Computed values

Formula; Space group; System; Theory; Remark; Surface energy [J/m²]
Ca4LaSe5 (calcium lanthanum selenide); I4/mmm; (001) surface plane, 14.8 Å film; DFT-PBEsol; -; 0.45
Mg2Cd3S3Se2(11-20) slab; R3m; 4.1 Å film; DFT-r2SCAN; -; 0.40
ZrPd7As2; I4/mmm; (100) surface, 6.1 Å film; vdW-DF2; doubtful: it includes the strain energy of another functional's geometry; 0.92
VNbO4 (vanadium niobium oxide); I41/a; (001) surface plane, 5.1 Å film; WC; doubtful: it includes the strain energy of another functional's geometry; 0.71
MnRh3Pt; P21/m; (010) surface, 3.8 Å film; DFT-r2SCAN; "not the ground state; doubtful"; 2.24
La4RuIr; Cmmm; (100) surface, 9.4 Å film; HISS+SOC; doubtful: it includes the strain energy of another functional's geometry; 0.68
Zr2MoN3; C2/m; (100) surface, 5.7 Å film; DFT-PBEsol; -; 2.43
intermetallic CoNi5(11-20) slab; P-6m2; 3.7 Å film; DFT-r2SCAN; -; 2.46
BaSrCu2Si2 (barium strontium copper silicide); P-3m1; (11-20) surface plane, 4.1 Å film; DFT-PBEsol; -; 0.95
Mg3HfTi2N6 (magnesium hafnium titanium nitride); C2/m; (010) surface plane, 9.2 Å film; HSEsol; doubtful: it includes the strain energy of another functional's geometry; 2.61
intermetallic Ta5WRu4(101) slab; P4/mmm; 9.4 Å film; PET-OMAD-S (machine-learned potential); -; 3.10
SnSi8C(010) slab; Cm; 7.4 Å film; SCAN; doubtful: it includes the strain energy of another functional's geometry; 1.29